First-principles data

HSE06 gives Al1 Cu2 In1 O4 (space group P-3m1, no. 164) a theoretical lowest direct band-gap energy E_dir of 3.353 eV.
LDA predicts that tungsten substituting for niobium in potassium metaniobate (space group P4mm, no. 99) (biaxial ε∥ = +2.25% on (001), 16.7% W) has a theoretical largest eigenvalue gap in the neighborhood of the Fermi level of 1.477 eV and a theoretical occupied-unoccupied gap of 0.000 eV.
r2SCAN+D3(BJ) predicts that Bi2 S1 Sb2 Te5 (space group Pm, no. 6) (remark: doubtful: it includes the strain energy of another functional's geometry) has an E_form of -0.21 eV per atom.
PBE gives C2 Nb1 Ta1(110) (space group P4/mmm, no. 123) (8.9 Å slab) a WF of 3.47 eV.
r2SCAN predicts that Cl3 Li2 N3 Na1 Sc3(010) (space group Cm, no. 8) (5.0 Å slab) has a surface energy of 1.00 J m-2.
WC predicts that Al1 Ga1 N1 P1(010) (space group Cm, no. 8) (3.5 Å slab) has an electron affinity (EA) of 2.79 eV.
PBE+D3 gives Br2 Cl1 I1 K4 (space group I4/mmm, no. 139) an electron effective mass of 0.34 m₀.
r2SCAN+rVV10 gives In6Se5S (space group Cm) a harmonic average of the effective mass of holes over crystal directions of 0.231 m₀.
PBEsol predicts that B2 Br1 La1 O4 (space group P-1, no. 2) has a theoretical bandgap energy of 3.68 eV.
RPBE predicts that O7 Sc2 Si1 Ti1 (space group Cm, no. 8) (remark: doubtful: it includes the strain energy of another functional's geometry) has an E_form of -3.01 eV per atom.
LDA predicts that a two-dimensional crystal of α-tin(II) oxide (3L) has a VBM depth below vacuum of 4.31 eV. In experiments on SnO (P4/nmm), the ionisation energy is 4.65 eV (film, p-type, measured in air, photoelectron spectroscopy in air).
PBEsol predicts that the (11-20) surface of Zn4S3Se (space group P3m1) (3.8 Å film) has a surface energy of 0.37 J m-2.